Simulation summary

At the r2SCAN level, an O atom (bonded to 3 Ga; 3.68 Å from the defect) at an O vacancy holding one H (charge +1; as H on metal; the missing O was bonded to 3 Ga; nearest metals Ga at 1.8 Å, Ga at 1.9 Å, Ga at 2.4 Å, Ga at 3.3 Å and Ga at 3.6 Å) in Ga<sub>2</sub>O<sub>3</sub> in the amorphous phase (remark: such values missed their lab check; a learned potential made the glass) shows a ¹⁷O quadrupolar coupling constant C_Q of 7.08 MHz and a quadrupolar asymmetry of 0.29. According to r2SCAN, La- and F-doped o-HfO<sub>2</sub> (Pca2₁), La on 3.12% of cation sites and F on 1.56% of anion sites (stress-free, one quasi-random Hf31LaO63F cell, uniform polarization reversal with the polar and spacer layers swapping roles) (remark: not checked against measurements) has a polarization switching barrier of 61.7 meV per formula unit, an energy of the switched state referenced to the as-built state, dopants staying on the same sites of 13.0 meV per formula unit and a c-axis spontaneous polarization, half the polarization change on switching of 50.3 μC/cm2. According to HSE06, B at the Ti position in rutile TiO<sub>2</sub> in P4<sub>2</sub>/mnm (with the pure elements as reservoirs) (remark: a hybrid suits this metal reservoir poorly; not checked against measurements) has an E<sub>form</sub> (E<sub>F</sub> at midgap) of 4.36 eV, a stable charge state q at midgap E<sub>F</sub> of -1 e, a formation energy (charge +3, Fermi level at VBM) of 2.23 eV, a formation energy (charge +2, Fermi level at VBM) of 3.18 eV and a formation energy (charge -1, Fermi level at VBM) of 6.06 eV. According to CCSD(T) with measured sublimation enthalpies and rev-vdW-DF2's formation energy of the solid, the reaction TaCp(CO)4(g) + Si2Cl6(g) + 11/2 H2(g) → TaSi2(s) + 5/2 C2H4(g) + 4 CO(g) + 6 HCl(g) has a reaction enthalpy at 298 K of 4.95 eV. At the PBEsol + transition-state theory with r2SCAN vibrations level, Al<sub>2</sub>Au in Fm-3m (stoichiometric crystal) (remark: the same calculation in r2SCAN missed its lab check on diffusion in compounds; a lower path may exist) shows an Arrhenius activation energy of the Al net-transport diffusion coefficient (not the tracer one) at 300 °C of 2.40 eV, a base-10 logarithm of the net-transport diffusion coefficient of aluminum, as distinct from its tracer value, in cm²/s at 100 °C of -33.4, a base-10 logarithm of the net-transport diffusion coefficient of aluminum, as distinct from its tracer value, in cm²/s at 300 °C of -22.2 and a base-10 logarithm of the net-transport diffusion coefficient of aluminum, as distinct from its tracer value, in cm²/s at 400 °C of -19.0. According to HISS, substitutional F on the O site in amorphous In-Zn-O (In:Zn = 1:2) (at an O site originally bonded to Zn at 1.99 Å, In at 2.17 Å, In at 2.19 Å, In at 2.35 Å, Fermi level at the conduction band minimum, against ½F2 and ½O2) (remark: a learned potential made the glass; not checked against measurements; one site in one model) has a defect formation energy, q = +1 of -1.17 eV and a defect formation energy, q = -1 of 1.29 eV. According to PBEsol ΔSCF on HSE06 geometries, a Hf atom (bonded to 6 O at 2.02 to 2.54 Å; 2.1 Å from the defect's centre; 4.7 Å into the amorphous HfO2 from the interface) at an O vacancy (charge +1; spin moment 1 μB; 3.1 Å into the amorphous HfO2 from the interface) in a stack of HfO<sub>2</sub> on Al<sub>2</sub>O<sub>3</sub> (both amorphous) (remark: atoms' shifts narrowly missed their lab check; one small model of the interface; the mean of any spin-split line; includes a move of the unpaired electrons, which photoemission may not show; the frozen core made Hf's shifts 21% too large in test molecules) has a Hf 4f core-level shift with respect to the mean binding energy in the interior of a-HfO<sub>2</sub> without the defect of 0.24 eV. At the r2SCAN+rVV10 level, the band of the Si-O stretch of OH bonded to Si (mixed with the bend of OH bonded to Si; motion of the slab's own bonds; 4 modes per cell) at the reacting site before the step O-H* + Si(nPr)(OMe)3 → O-Si(nPr)(OMe)2* + MeOH on (101) surface of α-cristobalite SiO<sub>2</sub> with 4.9 Q³ silanols/nm² (1.6 nm² cell) (remark: such values missed their lab check in r2SCAN+rVV10) shows a lowest harmonic frequency in the band of 890 cm-1, a maximum harmonic wavenumber among the band's modes of 922 cm-1, a harmonic vibrational wavenumber for light polarised along the surface normal of 921 cm-1 and a harmonic frequency for in-plane polarization of 903 cm-1. According to PBE0-D3(BJ)/SMD//B3LYP-D4 with no outer waters, the aqueous conversion of [Ce(C3H2O4)(H2O)8]⁺ (tricapped trigonal prismatic, doublet, ligand bound by 1 carboxyl O) to [Ce(C3H2O4)(H2O)7]⁺ (square antiprismatic, doublet, ligand bound by 1 carboxyl O) (balanced by liquid water; ligand, in any protonation state: malonate) (remark: not checked against measurements) has a standard free energy change ΔG° at 25 °C of -0.1 kJ mol⁻¹. At the r2SCAN-D4//ωB97X-D3(BJ) level, the ionizing electron–Ru(CO)<sub>2</sub>(N<sub>2</sub>) collision in the gas phase that yields the Ru(CO)<sub>2</sub> cation, a neutral N<sub>2</sub> fragment and 2 free electrons (remark: not checked against measurements) shows a thermodynamic energy threshold E<sub>thr</sub> at 0 K of 8.60 eV. According to harmonic transition-state theory on optB88-vdW//rev-vdW-DF2, CH<sub>2</sub>N* dissociation to CH<sub>2</sub>* + N* at the (111) surface of molybdenum (remark: the same calculation in rev-vdW-DF2 missed its lab check on barriers) has a log10 of the forward rate constant in s⁻¹ at 200 °C of 5.7, a log10 of the forward rate constant in s⁻¹ at 300 °C of 7.0, a log10 of the forward rate constant in s⁻¹ at 400 °C of 8.0 and a 300 °C reverse rate constant per site at unit coverages, log10(k/s⁻¹) of 1.5. According to HSE06 on r2SCAN geometries, the 98 O atoms in amorphous oxide with a metal composition of In:Ga:Zn = 3:1:1 (defect-free, quenched sample 3) (remark: such values missed their lab check; a learned potential made the glass) has an overall mean magnitude of the ¹⁷O NMR quadrupolar coupling C_Q of 3.65 MHz, a mean absolute value of C_Q (e²qQ/h) for ¹⁷O at the 43 sites bound to 3 metal centres of 4.76 MHz and a mean absolute value of C_Q (e²qQ/h) for ¹⁷O at the 53 sites bound to 4 metal centres of 2.73 MHz. At the rev-vdW-DF2 level, a parallel bilayer of WS2 sliding from AbA BcB to AbA CaC stacking (under a vertical pressure of 8 GPa, sites lettered from the bottom, anions in capitals) (remark: not checked against measurements) shows a lattice const. (fixed to the 1L value) of 3.170 Å, a Δ(V<sub>vac</sub>,top − V<sub>vac</sub>,bottom) of 297.6 mV, a magnitude of ΔP_2D/2 on switching (out-of-plane dipole per unit area) of 1.317 pC/m, a C11 component of the monolayer's 2D stiffness tensor of 150.3 N/m and a C12 component of the monolayer's 2D stiffness tensor of 31.2 N/m. At the PBEsol ΔSCF on r2SCAN geometries level, Al at the Zn position complexed with Li at the Zn position in ZnGaInO<sub>4</sub> in P2/m (Ga and Zn ordered in rows, charge 0, atom: Al with 5 O at 1.80 to 2.08 Å, part of the defect) (remark: such values missed their lab check, which had only other elements) shows an Al 2p core-level binding energy shift relative to substitutional Al on the Ga site in charge state 0 of 0.20 eV. At the r2SCAN+rVV10 level, initially bare AlN(10-10), after adsorbing 6.5 H per nm² (0.93 nm² cell) shows a mean Bader charge before modification of surface Al bonded to 1 H of the added atoms of 2.43 e, a mean net atomic charge (Bader) after modification, surface Al with 1 added H neighbours of 2.45 e, a pre-modification average Al–N back-bond distance (bonds that remain unbroken) at surface Al sites that bind 1 added H of 1.810 Å and an average length of the unbroken Al–N back bonds after surface modification, for surface Al atoms with 1 added H attached of 1.903 Å. According to PBE0-D3(BJ)/SMD//B3LYP-D4, the aqueous cleavage of the Si-N bond of SiH2(NH2)-NHSiH3 (a cluster model of hydrogen-rich nitride or polysilazane) by F⁻ (3 further explicit waters, etchant at 1 mol/L, associative path) (remark: this method missed its lab check) has a free energy of the pre-reaction complex with respect to the isolated reactants at 25 °C of 19.8 kJ mol⁻¹, a ΔG‡(TS1) vs. separated reactants (Si–F formation, 25 °C) of 47.7 kJ mol⁻¹, a relative Gibbs energy of intermediate 1 (adduct, 25 °C, separated reactants = 0) of 32.1 kJ mol⁻¹, a free energy of the hydrogen-transfer transition state TS2 with respect to the isolated reactants at 25 °C of 42.2 kJ mol⁻¹, a relative Gibbs energy of the adduct INT2 (25 °C, separated reactants as zero) of 27.8 kJ mol⁻¹ and a free-energy change at 25 °C on going from the isolated reactants to the third transition state (formation of the Si-O bond) of 71.6 kJ mol⁻¹. At the r2SCAN+rVV10 level, the etch step (*Si)SiCl3 → *SiCl + SiCl2(g) (SiCl2 leaving; once the site has reacted with 2 Cl2; Ge in place of one of the site's Si neighbours) on Si(100)(2×1)-Cl, one Cl atop each dimer atom (1.18 nm² cell) (remark: not checked against measurements; includes the strain of a crowded layer) shows a reaction energy with products at infinite separation, best site found of 0.80 eV and a ΔE<sub>rxn</sub> before desorption of the products of 0.69 eV. At the HSE06 (partly with r2SCAN force constants) + T-matrix and Boltzmann transport level, Be at the C position in 4H-SiC (4H polytype, quasi-cubic (k) C site, charge -2, no free-carrier scattering, 1e20 defects/cm³) (remark: the same calculation in r2SCAN missed its lab check on dopants that give free carriers; the defect's scattering is probably a little low; the change in the bonds probably reaches beyond the atoms calculated) shows an avg. phonon-defect scattering rate (ΔIFC only, f = 2 THz) of 0.15 ns⁻¹, an avg. phonon-defect scattering rate (ΔIFC only, f = 3 THz) of 0.78 ns⁻¹, an avg. phonon-defect scattering rate (ΔIFC only, f = 4 THz) of 2.7 ns⁻¹, an avg. phonon-defect scattering rate (ΔIFC only, f = 6 THz) of 23 ns⁻¹, an avg. phonon-defect scattering rate (ΔIFC only, f = 8 THz) of 140 ns⁻¹ and an avg. phonon-defect scattering rate (ΔIFC only, f = 12 THz) of 110 ns⁻¹. According to transition-state theory on ωB97M-V//r2SCAN+rVV10, tricarbonyl(2,3-dimethylbutadiene)ruthenium adsorbed on amorphous Si3N4 with 4.3 NH2 and 4.3 NH per nm² (1.16 nm² cell) (remark: not checked against measurements; one patch of a glass that a learned potential made; the slab has a lower form) has an Arrhenius activation energy of molecular desorption at 250 °C of 0.74 eV, a log10 of the molecular desorption rate constant in s⁻¹ at 150 °C of 9.1, a log10 of the molecular desorption rate constant in s⁻¹ at 250 °C of 10.8, a log10 of the molecular desorption rate constant in s⁻¹ at 350 °C of 11.9 and a log10 of the molecular desorption rate constant in s⁻¹ at 450 °C of 12.7. At the rev-vdW-DF2 level, palladium interstitial embedded in the layer of an unsupported 2H-MoS<sub>2</sub> monolayer (remark: the same atoms are lower as another defect; not checked against measurements) shows a binding energy of the free neutral atom to the sheet (positive if bound) of -2.81 eV. According to r2SCAN with semicore states, a Zn atom (bonded to 5 O at 1.93 to 2.29 Å) in amorphous In-Ga-Zn oxide (In:Ga:Zn = 5:1:6) (defect-free, quenched sample 2) (remark: such values missed their lab check; a learned potential made the glass) has a ⁶⁷Zn C_Q of 18.7 MHz. According to HSE06-D3(BJ)//r2SCAN+rVV10, MoCl5 adsorbed on a full inhibitor layer of acetylacetone (enol) (bound by Hacac + OH* → C5H7O2* + H2O; 3.1 per nm²), less one molecule per cell, on OH-terminated amorphous Ta<sub>2</sub>O<sub>5</sub> (4.7 OH nm⁻²) (1.27 nm² cell) (remark: not checked against measurements; one patch of a glass that a learned potential made; the slab has a lower form) has an E<sub>ads</sub> of the molecule (negative = bound) of -1.55 eV. At the HSE06 on r2SCAN geometries level, W hopping between interstitial positions in HfN in Fm-3m (remark: not checked against measurements; a hybrid on so coarse a k-mesh is unreliable in a metal) shows an E<sub>m</sub> (3D) of 1.96 eV. At the RPBE//rev-vdW-DF2 level, dmbd adsorbed on Ru(10-11) (dmbd: 2,3-dimethylbutadiene) (remark: the same calculation in rev-vdW-DF2 missed its lab check on binding energies) shows a harmonic Gibbs free energy of adsorption at 10 Pa and 200 °C of 0.32 eV, a harmonic Gibbs free energy of adsorption at 10 Pa and 300 °C of 0.62 eV and a harmonic Gibbs free energy of adsorption at 10 Pa and 400 °C of 0.91 eV.